compound	space group	case	theory	remark	result
amorphous In-Ga-O with In:Ga = 1:5	-	H atom (neighbours Ga at 1.57 Å (which has 4 O), In at 2.08 Å (5 O); nearest O at 2.54 and 2.56 Å) at interstitial H (charge -1; as H on metal; nearest metals Ga at 1.6 Å, In at 2.1 Å, Ga at 3.0 Å, Ga at 3.0 Å and Ga at 3.3 Å)	LAK on r2SCAN geometries	such values missed their lab check, which had only other elements; a learned potential made the glass; usually not the lowest form at this charge	quadrupolar coupling C_Q(²H) 0.076 MHz; quadrupolar asymmetry parameter η_Q 0.41
amorphous In-Ga-Zn oxide (In:Ga:Zn = 1:2:1)	-	Zn atom (bonded to 5 O; 3.98 Å from the defect) at interstitial H (charge -1; as H on metal; nearest metals Ga at 1.6 Å, Zn at 2.1 Å, In at 2.8 Å, Zn at 3.0 Å and Zn at 3.2 Å)	HSE06 on r2SCAN geometries	such values missed their lab check; a learned potential made the glass; usually not the lowest form at this charge	⁶⁷Zn quadrupole coupling constant (C_Q) -25.5 MHz
F on O's site in amorphous In-Zn oxide (In:Zn = 2:1)	-	at an O site originally bonded to Zn at 1.87 Å, In at 2.04 Å, Zn at 2.05 Å	r²SCAN	a learned potential made the glass; not checked against measurements; one site in one model; a lower form exists	Fermi level, counted upwards from the conduction band minimum, at which the ion takes two electrons and parts into a neutral O vacancy and a distant ion (charge +1) 0.95 eV
neutral THF loss from gaseous LaCl₃(thf) upon electron attachment to give LaCl₃⁻	-	thf: tetrahydrofuran	r2SCAN-D4//ωB97X-D3(BJ)	not checked against measurements	thermochemical threshold at 0 K -0.18 eV
α-quartz O₂Si	-	(Zr_Si + As_Si) complex, charge 0, spin 1/2, about C1 symmetry, nucleus: O with 1 As at 1.72 Å and 1 Zr at 1.98 Å, 1.72 Å from the atom with the most spin	HSE	this charge is never the stable one	¹⁷O hyperfine coupling (A_xx + A_yy + A_zz)/3 -5.96 MHz; ¹⁷O anisotropic HFCC A_aniso (A∥ = A_iso + 2A_aniso) -5.40 MHz; ¹⁷O C_Q -6.42 MHz; electric field gradient asymmetry parameter 0.15; N↑ − N↓ in the atom's Voronoi cell 0.026 electrons; s-projected spin magnetization within the atom's PAW sphere 0.001 electrons
β-Si3N4	P63/m	Zn on Si's site, neutral, 2 unpaired electrons, 1e20 defects/cm³	HSE06 (partly with r2SCAN force constants) + T-matrix and Boltzmann transport	the same calculation in r2SCAN missed its lab check; leaves out scattering by the defect's spin or reorientation; may not be converged in the phonon mesh; this method makes the pure crystal's conductivity far too high; the force constants are rough	in-plane (⊥ c) lattice thermal conductivity at 300 K 53.1 W/(m·K); lattice contribution to the thermal conductivity in the c direction at 300 K 92.8 W/(m·K)
sapphire (Al₂O₃)	-	(Zn_Al + Ge_Al) complex, charge +1, spin 1/2, about C1 symmetry, nucleus: Zn with 6 O at 1.92 to 2.18 Å, part of the defect, 2.08 Å from the atom with the most spin	DD-PBE0 on HSE06 geometries	-	quadrupole coupling constant of ⁶⁷Zn -34.3 MHz; N↑ − N↓ in the atom's Voronoi cell 0.129 electrons
bare GaN(10-10)	-	C atom (bonded to H and 2 C, and to Ga of the surface) of intact adsorbed acetylacetone (enol), coverage 1.01 per nm²	PBEsol ΔSCF on r2SCAN+rVV10 geometries	its lab check passed, but had no case like this; at best metastable, as a reacted form is lower	C 1s BE (vs. E_vac of the adsorbate-free surface, one-point calibration to experiment) 289.37 eV
HfZrO4	Pc	C on O's site next to W on Hf's site, polar orthorhombic phase, Hf and Zr in alternate (001) planes, charge +1, spin 1/2, on the O site with 2 Hf and 1 Zr at a mean 2.11 Å, about C1 symmetry, nucleus: O with 1 W at 2.01 Å and 2 Zr at 2.10 to 2.22 Å, 2.78 Å from the atom with the most spin	r2SCAN on HSE06 geometries	this charge is never the stable one; in a test radical the isotropic part was over 25% off the all-electron value	¹⁷O hyperfine coupling (A_xx + A_yy + A_zz)/3 -8.80 MHz; ¹⁷O anisotropic HFCC A_aniso (A∥ = A_iso + 2A_aniso) -6.14 MHz
2H-MoSe₂ (space group P63/mmc) with Hf replacing 4.17% of the Mo atoms (6.7×10²⁰ cm⁻³)	-	layered bulk, periodic neutral impurities, cell held at the host r2SCAN+rVV10 lattice, point group -6m2 at the dopant	r2SCAN+rVV10	not checked against measurements	average first-shell distance around hafnium 2.612 angstrom; Hf displacement from the substitutional site 0.00 angstrom; mean NN distance d_NN of the replaced atom (undoped host) 2.530 angstrom
vapor-phase conversion of RhCl₃ into RhH(GeH₃)Cl₃ via GeH₄ oxidative addition	-	-	PW6B95-D3(BJ)//ωB97X-D3(BJ)	the same calculation in ωB97M-V missed its lab check on transition metals' reaction enthalpies; a ground state's spin is unsure; a species has a lower, rearranged form	enthalpy change of the reaction at 298 K -83.9 kJ/mol
amorphous-phase Nb₂O₅	-	reaction Nb-O + HF → Nb-F + H-O of one molecule with one Nb-O bond, one bond chosen for a low-lying TS, d(Nb–O) = 3.99 Å, ∠Nb–O–Nb = 55° and 167° from this bond, 6 O on the attacked Nb, 2 Nb on the leaving O	r2SCAN on r2SCAN+rVV10 geometries	the same calculation in r2SCAN+rVV10 missed its lab check on reaction energies; a learned potential made the glass; other bonds change too; the search is unsure in glasses with a metal; the molecule falls apart with no barrier; the attacked bond doesn't fully break; counted from a lower form of the glass	reaction energy ΔE referenced to the isolated molecule and the bare glass, negative if favorable -1.32 eV
amorphous indium gallium zinc oxide with an atomic ratio of In:Ga:Zn = 1:1:2	-	H atom (of a hydroxyl; nearest O at 1.016 and 1.56 Å; its O has Zn at 2.08 Å (which has 5 O), In at 2.10 Å (5 O), Zn at 2.22 Å (4 O)) at interstitial H (charge -1; as a hydroxyl; nearest metals Zn at 2.2 Å, In at 2.4 Å, Zn at 2.4 Å, Zn at 2.7 Å and Zn at 3.0 Å)	HSE06 on r2SCAN geometries	such values missed their lab check, which had only other elements; a learned potential made the glass; it may ionize in a larger cell; metals trap two of the electrons, and in HSE06 such forms are almost never as stable as charge +1	quadrupolar coupling C_Q(²H) 0.161 MHz; quadrupolar asymmetry parameter η_Q 0.19
a Ge dangling bond (backed by three Ge) near the interface of GeO2 on Ge(111)	-	1.0 Å into the Ge from interface 1, total charge 0, reaction: Ge• + H2 → Ge-H + H	r²SCAN	one path at one site in one model; the released atom ends up bonded, not free; may include a change elsewhere in the stack; not checked against measurements	E_a,rev 0.87 eV
boundary diffusion of N along the Σ13 (510)[001] symmetric tilt GB in body-centered cubic Mo	-	-	r²SCAN	this method missed its lab check	Arrhenius activation energy for diffusion along [001], including any point-defect formation term 0.76 eV; Arrhenius activation energy for diffusion along [15̄0], including any point-defect formation term 2.36 eV; activation energy difference relative to bulk diffusion, along the easiest direction -0.03 eV; E_a,gb(min) − E_a,bulk + ΔE_seg -1.96 eV
NZr	Fm3̄m	[210] tensile deformation with full transverse and shear relaxation	r²SCAN	-	strain energy at 1% tensile strain 1.5 meV atom⁻¹; strain energy at 2.5% tensile strain 8.9 meV atom⁻¹; strain energy at 5% tensile strain 33.6 meV atom⁻¹; strain energy at 7.5% tensile strain 71.0 meV atom⁻¹; strain energy at 10% tensile strain 117.6 meV atom⁻¹; strain energy at 12.5% tensile strain 170.6 meV atom⁻¹
β-Ga₂O₃	-	(Li_Ga + Cl_O) complex, charge 0, spin 1/2, on the Ga site with 4 O at a mean 1.84 Å and the O site with 3 Ga at a mean 1.91 Å, about C1 symmetry, nucleus: Ga with 4 O at 1.83 to 1.86 Å, 3.28 Å from the atom with the most spin	PBEsol on HSE06 geometries	the isotropic part lacks core polarization	gallium-69 contact hyperfine constant -24.4 MHz; dipolar hyperfine coupling T(⁶⁹Ga) (A∥ = A_iso + 2T) 0.73 MHz
bare W(110) surface	-	C atom (bonded to H, O and C, and to 2 W of the surface) of intact adsorbed benzaldehyde, coverage = 0.88/nm2	r2SCAN on r2SCAN+rVV10 geometries	-	C Bader charge (ground state) 0.26 e; net Bader charge of the core-ionized carbon atom, core-hole charge included -0.67 e; Bader electrons gained by the adsorbate upon core-hole creation (overestimates the charge transfer) 0.80
wurtzite AlN	-	(V_Al + Sc_Al) complex, charge -1, spin 1, about Cs symmetry, nucleus: Al with 4 N at 1.87 to 1.89 Å, 1.87 Å from the atom with the most spin, mean of 2 alike	PBEsol on HSE06 geometries	the isotropic part lacks core polarization	²⁷Al isotropic hyperfine coupling constant -11.9 MHz; ²⁷Al anisotropic hyperfine constant b (A∥ = a + 2b) 0.42 MHz
aqueous conversion of [Pt(SO4)(OH)2(H2O)3] (octahedral, singlet, ligand bound by 1 sulfuryl O) to [Pt(HSO4)(OH)3(H2O)2] (octahedral, singlet, ligand bound by 1 sulfuryl O, protonated at sulfuryl O)	-	balanced by liquid water; ligand, in any protonation state: sulfate	ωB97M-V/SMD//B3LYP-D4 with no outer waters	not checked against measurements	standard Gibbs free energy change at 25 °C 3.4 kJ/mol
amorphous In-Ga oxide (In:Ga = 2:1)	-	In atom (bonded to 4 O; to 6 O without the defect; 2.39 Å from the defect) at interstitial H (charge -1; as a hydroxyl; nearest metals Ga at 2.3 Å, In at 2.4 Å, In at 2.5 Å, In at 2.7 Å and In at 2.8 Å)	r²SCAN	such values missed their lab check, which had only other elements; a learned potential made the glass; it may ionize in a larger cell; metals trap two of the electrons, and in HSE06 such forms are almost never as stable as charge +1	C_Q (e²qQ/h) of ¹¹⁵In -184 MHz; quadrupolar asymmetry parameter η_Q 0.84
amorphous In-Ga-O with In:Ga = 3:1	-	In atom (with a share of the trapped electrons; neighbours O at 2.11, 2.11, 2.26 and 2.42 Å; nearest metal Ga at 2.74 Å; 1.66 Å from the defect) at an O vacancy with one H 3.6 Å away (charge -1; as H on metal; the missing O was bonded to 3 In and 1 Ga; the metals nearest to the vacant site are Ga at 1.3 Å, In at 1.7 Å, In at 2.6 Å, In at 2.6 Å and In at 3.7 Å)	LAK ΔSCF on r2SCAN geometries	not checked against measurements; a learned potential made the glass; metals trap two of the electrons, and in HSE06 such forms are almost never as stable as charge +1; without the cell's charged background, about 0.2 eV higher per unit of positive charge	In 3d binding energy relative to the average for indium in the defect-free film -0.65 eV
Mn diffusion along the Σ27 (115)[1-10] symmetric tilt grain boundary in fcc Cu	-	-	RPBE	the same calculation in r2SCAN missed its lab check	E_m(Mn_Cu–V_Cu) along [11̄0] 0.60 eV; E_m(Mn_Cu–V_Cu) along [552̄] 0.80 eV; Mn interstitial/interstitialcy migration energy, [11̄0] direction 0.59 eV
wurtzite OZn	P6₃mc	P_O center, spin magnetic moments of 0 and 1 μB in charge states +1 and 0, respectively	HSE	one charge is never the lowest (negative U); a lower electronic state was found; from an extrapolated curve; such values missed their lab check	lattice relaxation energy in charge state 0, starting from the relaxed structure of charge state +1 2.79 eV
sodium-doped HfO₂ in the polar Pca2_1 phase, Na on 6.25% of cation sites with compensating V_O on 4.69% of O sites	-	zero stress, one Hf₃₀Na₂O₆₁ special quasirandom structure (SQS)	LDA	the polar phase is strongly distorted	one third of the trace of the static dielectric tensor at fixed strain 27.5; ε_11^S (static, a = long axis) 19.7; ε_22(0), electronic plus ionic, at fixed strain 23.9; static dielectric tensor component ε_33 at fixed strain, with 3 along the polar axis c 38.9
the first intermediate in the aqueous cleavage of the Si-O bond of Si(OH)3-OSn(OH)3 (a cluster model of a silicate of Sn) by HF	-	3 further explicit waters, etchant at 1 mol/L, associative path; at this point: adduct	ωB97M-V/SMD//B3LYP-D4	-	bond order (Wiberg) of the Si–O linkage to the departing fragment 0.73; central Si atomic charge (IAO) 1.89 e; intrinsic atomic orbital (IAO) charge of the departing oxygen -1.05 e; Wiberg bond order (WBO) of the new silicon–fluorine bond 0.44
2H-MoTe₂	P6₃/mmc	Feᵢ center	DD-RSH-CAM	a lower state may be missing; this method missed its lab check	upper limit of the stable charge-state range 2 e; lowest stable charge state q -1 e
the gas-phase dissociation WCl4Br → WCl3Br + Cl	-	-	CCSD(T)//ωB97X-D3(BJ)	not checked against measurements; some of this molecule's thresholds have a large triples correction	bond dissociation energy at 0 K 2.71 eV
amorphous Ga-Zn-O with Ga:Zn = 5:1	-	O atom (bonded to 2 Ga and 1 Zn at 1.81 to 2.07 Å), quenched structure 8, no defects	r²SCAN	such values missed their lab check; a learned potential made the glass	¹⁷O quadrupolar coupling constant C_Q 4.79 MHz; quadrupolar asymmetry parameter η_Q 0.58
4H-SiC	P63mc	P on C's site next to vanadium (V, which isn't a vacancy) on Si's site, 4H polytype, charge +1, Cs but nearly C3v symmetry, atom: the defect's P, with 3 Si and 1 V as neighbours	RPBE at r2SCAN's lattice	-	Einstein wavenumber ν̃_E in the stiffest direction with the remaining atoms held fixed 440 1/cm
cubic diamond (C)	-	substitutional Mn atom, charge +1, spin 1, about C3v symmetry, nucleus: C with 4 C at 1.51 to 1.55 Å, 2.56 Å from the atom with the most spin, mean of 12 alike	r2SCAN on HSE06 geometries	in a test radical the isotropic part was over 25% off the all-electron value	¹³C isotropic hyperfine parameter a_iso 12.0 MHz; dipolar ¹³C hyperfine coupling constant T (A∥ = a_iso + 2T) 1.78 MHz
monoclinic (P21/c) HfO₂ with Sc on 6.25% of cation sites and H on 3.12% of anion sites	-	zero stress, one Hf₃₀Sc₂O₆₂H₂ special quasirandom structure (SQS)	HSE	not checked against measurements	shortest pseudocubic lattice parameter 5.128 angstrom; intermediate pseudocubic lattice parameter 5.164 angstrom; longest pseudocubic lattice parameter 5.296 angstrom